According to DFT-r2SCAN, a substitutional Ba impurity at the Cs site (Ba_Cs) in AlCsTe₃ (P2₁/c) (on 1 of 8 sublattice sites) has a net spin moment of the cell of 1 μB and a largest spin moment on one atom of 0.276 μB.

At the DFT-r2SCAN level, a substitutional Bi impurity at the S site (Bi_S) (site 1 of 3) in Li₂B₂S₅ (Cmcm) (on 1 of 30 sublattice sites) shows a net spin moment of the cell of 1 μB and a largest spin moment on one atom of 0.174 μB.

According to DFT-r2SCAN, Cu₂BaRb₉Sb₄ (P1) (middle impurity pair) (remark: doubtful: the moment doesn't fit the electron count, so bands are partly filled on this k-mesh) has a net spin moment of the cell of 1.053 μB and a largest spin moment on one atom of 0.054 μB.

At the DFT-PBEsol level, B substituting for C in Sc2C3N6 (R-3c) (1 in 12) shows a net spin moment of the cell of 1 μB and a largest spin moment on one atom of 0.168 μB.

At the DFT-r2SCAN level, a substitutional N impurity at the O site (N_O) (3-fold site) in NiNaAsO₄ (R3̄) (on 1 of 24 sublattice sites) shows a net spin moment of the cell of 11 μB and a largest spin moment on one atom of 1.687 μB.

At the BLYP level, a substitutional Ir impurity at the Cd site (Ir_Cd) in hawleyite (CdS) (on 1 of 16 sublattice sites) shows a net spin moment of the cell of 2.995 μB and a largest spin moment on one atom of 1.361 μB.

According to DFT (LDA), a neutral Zn-on-Te antisite (site 2 of 4) in HgZn5Te6 (R3) (24-atom cell) (remark: doubtful) has a net spin moment of the cell of 0.026 μB and a largest spin moment on one atom of 0.007 μB.

According to DFT (LDA), a substitutional Bi impurity at the Ca site (Bi_Ca) in brownmillerite-type Al₂Ca₂O₅ (on 1 of 8 sublattice sites) has a net spin moment of the cell of 1 μB and a largest spin moment on one atom of 0.228 μB.